Crystal & Space group & Case & Theory & Remark & Result \\
\hline
β-CsCl(001) surface & - & film thickness 3.5 Å & rVV10 & doubtful: it includes the strain energy of another functional's geometry & surface energy 0.18 J/m2 \\
LiNbO3-type LiTaO3(11-20) surface & - & film thickness 7.8 Å & r2SCAN+D3(BJ)-ATM & - & ionization energy 7.34 eV \\
Fe2Ni2B3 & C2/c & - & DFT-LDA & - & spin polarisation near the Fermi level -36.48 %; largest spin moment on one atom 1.490 μB \\
TiS3 & P2_1/m & nanosheet, 1 ML & PBE+D3(BJ) & - & ionization energy 5.38 eV \\
Zr2NbN3 & P-3m1 & - & DFT (PBEsol) & - & lattice constant a 3.182 Å; lattice constant c 7.747 Å; density 7.759 g/cm³; mean distance to the nearest neighbour 2.236 Å; shortest distance between two atoms 2.216 Å \\
TaZrS4 & P2/m & - & PBE+D3(BJ) & - & density of states within about 0.4 eV of the Fermi level 0.348 states/eV per atom \\
In2GaAlN4 & P3m1 & neutral Al vacancy, 32-atom cell, from the pure elements & DFT (PBE) & - & defect formation energy 7.91 eV \\
InAlO3 & C2/m & point defect V_O^{0} (site 1 of 3), relative to the pure elements, supercell of 30 atoms & DFT (PBEsol) & - & defect formation energy 4.70 eV \\